Simulation summary

Formula & Symmetry & System & Theory & Remark & Result \\
\hline
imidazole adsorbed on Si(100)-(2×1), with one OH and one H on each dimer, and every OH on the same side of the row & - & undissociated, 0.85 molecules/nm² & ωB97M-V//r2SCAN+rVV10 & not checked against measurements & E$_{ads}$ (negative for stable adsorption) -0.78 eV \\
InGaZnO$_4$ in a low-density amorphous state at 4.75 g/cm³ & - & O atom (bonded to 1 In, 1 Ga and 1 Zn at 1.91 to 2.05 Å), quenched sample no. 7, free of defects & r2SCAN with semicore states & such values missed their lab check; a learned potential made the glass & ¹⁷O quadrupolar coupling constant C_Q 5.14 MHz \\
indium-doped wurtzite GaN (41.7% of cation sites) & - & zero pressure, one Ga$_{28}$In$_{20}$N$_{48}$ SQS & DFT-LDA & not checked against measurements & thickness coupling coefficient kt² 2.8 % \\
InAl$_7$N$_8$ & Cm & Ru substitutional on In, atomically ordered alloy & r2SCAN meta-GGA & this charge state isn't settled & net atomic charge of Ru from Bader analysis, defect charge state -1 0.76 e \\
silanol-terminated SiO$_2$ (α-cristobalite, (101) face) with 4.9 single ≡Si–OH sites per nm² & - & surface O atom (bonded to Si, and to Zr of the adsorbate; 0.3 Å below the adsorbate-free surface's top heavy atom) beside the adsorbed product of the step O-Zr(C5H5)(NMe2)2* + H → O-Zr(C5H5)(NMe2)* + HNMe2 (earlier: ZrCp(NMe2)3 binds at O-H and loses NMe2 as HNMe2), areal coverage of 0.61 per square nanometer & r2SCAN+rVV10 & the product may have lower forms & O–Si bond length 1.60 angstrom; d(O–Zr_ads) 2.01 angstrom \\
a-GaZnO (Ga:Zn = 5:1) & - & Ga atom (bonded to 4 O; 3.49 Å from the defect) at interstitial H (charge -1; as a hydroxyl; nearest metals Ga at 2.4 Å, Ga at 2.6 Å, Ga at 2.6 Å, Ga at 2.8 Å and Zn at 2.8 Å) & r2SCAN meta-GGA & not checked against measurements; a learned potential made the glass; it may ionize in a larger cell; metals trap two of the electrons, and in HSE06 such forms are almost never as stable as charge +1; includes a lasting rearrangement of the glass; without the cell's charged background, about 0.2 eV higher per unit of positive charge; with the core hole its sign may differ & ΔE$_B$(Ga 1s, initial state) with respect to the pristine-film Ga average 0.12 eV; Ga 1s binding energy shift in the initial-state approximation, relative to the same atom without the defect 0.10 eV \\
amorphous In$_2$O$_3$ (a-In$_2$O$_3$) & - & O atom (bonded to 4 In; 3.19 Å from the defect) at interstitial H (charge -1; as H on metal; nearest metals In at 1.9 Å, In at 2.0 Å, In at 2.8 Å, In at 2.8 Å and In at 3.1 Å) & LAK on r2SCAN geometries & such values missed their lab check; a learned potential made the glass; usually not the lowest form at this charge; includes a lasting rearrangement of the glass; the sign means little, as η is near 1 & ¹⁷O quadrupolar coupling constant C_Q -2.38 MHz \\
atomic Cl on Ir(111) & - & - & detailed balance with unit sticking on RPBE//rev-vdW-DF2 & the same calculation in rev-vdW-DF2 missed its lab check on binding energies & base-10 logarithm of the desorption rate constant in s⁻¹ at 200 °C -12.5; base-10 logarithm of the desorption rate constant in s⁻¹ at 300 °C -7.8; base-10 logarithm of the desorption rate constant in s⁻¹ at 400 °C -4.5 \\